First-principles data

Zn2SSe (P3m1) / HSE03 / calculated band gap: 2.3 eV
SnZrS4, isolated sheet, -0.5% equibiaxial in-plane strain / HSE06@PBE / calculated band gap: 1.1 eV
Ga3In2P4As (Imm2) / revPBE / calculated band gap: 0.9 eV
lanthanum indate (R-3c) / r2SCANh / calculated band gap: 4.5 eV
boron nitride (F-43m) / PBE+D3(BJ) / calculated band gap: 4.5 eV [observed: band gap 6.4 eV (cubic)]
SnGe5Se2Te4 (Cm), under uniaxial strain of +2% in the [001] direction / DFT-PBE / calculated band gap: 0.4 eV
SnTiHf2S8, isolated sheet, +0.8% equibiaxial in-plane strain / hybrid DFT (HSE06) / calculated band gap: 1.4 eV
AlYN2 (P4/mmm) / DFT (r2SCAN) / calculated band gap: 0.8 eV
TiAlPbLaO6 (P42/mmc), (001) plane strained biaxially by -3%, remaining dimensions unchanged / mBJ / calculated band gap: 2.4 eV
SnGeO2 (P4/nmm), biaxial ε_∥ = +1.5%, (001) plane / HSE06@PBE / calculated band gap: 1.9 eV
Zn2As3I (C2/c), under uniaxial strain of +1.5% in the [010] direction / GLLB-SC / calculated band gap: 1.5 eV
Sn2SSe3 (P-3m1), P-3m1 atomic arrangement with 12% mixed pairs / r2SCAN+D3(BJ) / calculated band gap: 1.0 eV